Calculated properties

Al2 Ta1 W1 (Cmmm) | GGA-PBEsol | density of states within about 0.2 eV of the Fermi level: 0.603 states/eV per atom | mean Fermi velocity: 5.358 10⁵ m/s
Ag1 Al4 Ca1 Ge2 (R$\bar{3}$m) | r2SCAN+rVV10+SOC | density of states within about 0.2 eV of the Fermi level: 0.161 states/eV per atom
Ge1 Mo3 Nb3 Sn1 (R3) | r2SCAN+SOC | density of states within about 0.2 eV of the Fermi level: 0.381 states/eV per atom
Rh1 Sn1 Sr1 (P4/nmm) | rMS-RPBEl | density of states within about 0.2 eV of the Fermi level: 0.754 states/eV per atom
C1 Ge4 Si3 (Pm) | LDA | density of states within about 0.2 eV of the Fermi level: 0.121 states/eV per atom
SnHg3Se2Te2 (Fmm2) | LDA | density of states within about 0.2 eV of the Fermi level: 0.397 states/eV per atom | shear modulus (Hill average): 19.23 GPa | Young's modulus (Hill average): 51.97 GPa | Poisson's ratio (Hill average): 0.351 | longitudinal speed of sound in a polycrystal: 3.009 km/s | transverse speed of sound in a polycrystal: 1.441 km/s
Ag1 Si1 (P2$_{1}$/m) | HSE | density of states within about 0.2 eV of the Fermi level: 0.198 states/eV per atom | mean Fermi velocity: 10.79 10⁵ m/s
C54 TiSi$_{2}$ (Fddd) | vdW-DF3-opt1 | density of states within about 0.2 eV of the Fermi level: 0.371 states/eV per atom
Cu2 Ga2 S5 (P$\bar{3}$m1), same cell size and shape as Mn$_{2}$Ga$_{2}$S$_{5}$ | v2-sregTM (remark: doubtful) | density of states within about 0.2 eV of the Fermi level: 0.505 states/eV per atom
Ag1 Li1 Pd2 Zr2 (Amm2) | GGA-PBEsol | density of states within about 0.2 eV of the Fermi level: 0.571 states/eV per atom
Ni2 Sc1 Si1 (P6$_{3}$/mmc) | r²SCAN | density of states within about 0.2 eV of the Fermi level: 0.486 states/eV per atom
Al2 Au2 La1 Zn1 (P$\bar{3}$m1) | HSE | density of states within about 0.2 eV of the Fermi level: 0.400 states/eV per atom
Ag1 In1 Ti1 Zr1 (P4mm) | GGA-PBEsol | density of states within about 0.2 eV of the Fermi level: 0.916 states/eV per atom | mean Fermi velocity: 2.933 10⁵ m/s | Drude plasma energy (mean over directions): 3.961 eV | Drude plasma energy (in the basal plane): 4.329 eV | Drude plasma energy (along c): 3.096 eV | resistivity times mean free path, ρλ (mean over directions): 12.50 10⁻¹⁶ Ω m²
Ag1 Cu2 Sb1 Te4 (I$\bar{4}$2m), same cell size and shape as AgCu$_{2}$AsTe$_{4}$ | rev-vdW-DF2 | density of states within about 0.2 eV of the Fermi level: 0.313 states/eV per atom
Ti1 W3 (P4/mmm) | LDA | density of states within about 0.2 eV of the Fermi level: 0.825 states/eV per atom | mean Fermi velocity: 5.337 10⁵ m/s
Au3 V1 (I4/mmm) | optPBE-vdW (remark: not the ground state) | density of states within about 0.2 eV of the Fermi level: 1.097 states/eV per atom | mean Fermi velocity: 2.394 10⁵ m/s | spin polarisation near the Fermi level: 53.92 % | largest spin moment on one atom: 2.184 μB
Ag5 Ti1 (P4/mmm), same cell size and shape as HfAg$_{5}$ | PBEsol+SOC | density of states within about 0.2 eV of the Fermi level: 0.619 states/eV per atom | largest spin moment on one atom: 0.739 μB | largest orbital moment on one atom, in size: 0.014 μB
Al5 N2 P2 Sb1 (R3m) | r2SCAN+SOC (remark: doubtful) | density of states within about 0.2 eV of the Fermi level: 0.173 states/eV per atom
N5 Nb4 (I4/m) | TASK | density of states within about 0.2 eV of the Fermi level: 0.189 states/eV per atom
Cu2HgSnSe2Te2 (Fmm2), +0.5% uniaxial strain along [010] | GGA-PBEsol | density of states within about 0.2 eV of the Fermi level: 0.109 states/eV per atom | energy relative to the unstrained cell: 0.118 meV/atom | uniaxial stress, positive in tension: 0.257 GPa
C1 N3 Nb3 Ti1 (P4mm) | LDA | density of states within about 0.2 eV of the Fermi level: 0.449 states/eV per atom
Ca1 Li2 Pt1 (P4/mmm) | GGA-PBEsol | density of states within about 0.2 eV of the Fermi level: 0.330 states/eV per atom | shear modulus (Hill average): 20.94 GPa | Young's modulus (Hill average): 53.69 GPa | elastic constant C11: 78.54 GPa | elastic constant C12: 54.30 GPa | elastic constant C13: 18.58 GPa
Ag1 V1 (P4/nmm) | TM | density of states within about 0.2 eV of the Fermi level: 0.964 states/eV per atom
Gd3C (Immm) | HSE | density of states within about 0.2 eV of the Fermi level: 0.607 states/eV per atom | spin polarisation near the Fermi level: 14.82 % | largest spin moment on one atom: 7.285 μB
Ge2 Hf1 Pd1 (P4/mmm) | SCAN | density of states within about 0.2 eV of the Fermi level: 0.498 states/eV per atom | mean Fermi velocity: 6.106 10⁵ m/s
F6 Sc1 W1 (Fm$\bar{3}$m) | OFR2 | density of states within about 0.2 eV of the Fermi level: 1.414 states/eV per atom
C2 Mo3 Sn2 Ti1 (P3m1), same cell size and shape as Nb$_{3}$TiC$_{2}$Sn$_{2}$ | SCAN | density of states within about 0.2 eV of the Fermi level: 0.549 states/eV per atom
SrPt5 (P6/mmm) | WC | density of states within about 0.2 eV of the Fermi level: 0.610 states/eV per atom
HfZrCN (P4/mmm) | GGA-PBEsol | density of states within about 0.2 eV of the Fermi level: 0.234 states/eV per atom | mean Fermi velocity: 8.574 10⁵ m/s | shear modulus (Hill average): 194.9 GPa | Young's modulus (Hill average): 469.1 GPa | elastic constant C11: 512.8 GPa | elastic constant C12: 167.7 GPa
Ni4 Rh1 Ta1 (F$\bar{4}$3m), ε$_{biax}$ = +1.5% in the (001) plane | LDA | density of states within about 0.2 eV of the Fermi level: 1.183 states/eV per atom
S2 Se2 Sn1 Zr1 (Pm), pressure: 6 GPa | r2SCAN+D3(BJ) | density of states within about 0.2 eV of the Fermi level: 0.085 states/eV per atom
BaLaSn2O6 (Fm-3m), on the lattice of BaLaAl2O6 | LDA (remark: doubtful: the average over energy may be far from the value at the Fermi level itself, and can even change the other way) | density of states within about 0.2 eV of the Fermi level: 0.416 states/eV per atom